Calculated properties

formula; symmetry; method; result
SrHBr(001) on an AgInSe2(101) substrate; -; r2SCAN+rVV10 with HSE06 band edges; "valence band step from AgInSe2 to SrHBr -1.21 eV; conduction band step from AgInSe2 to SrHBr 2.68 eV"
Ga4Ba3O9; P-1, no. 2; DFT-r2SCAN; magnetic moment per atom 0.00 μB per atom
rhombohedral Ga2O3(0001)/Ca2PI(0001); -; r2SCAN+rVV10; "ideal work of separation 0.255 J/m2; shortest interfacial contact distance 2.83 Å; interface dipole Δ 0.962 eV"
monolayer ZnPS3 stacked on monolayer SnS; -; HSE06 with r2SCAN's spin-orbit shift; "calculated band gap Eg of SnS 2.13 eV; calculated band gap Eg of ZnPS3 3.43 eV"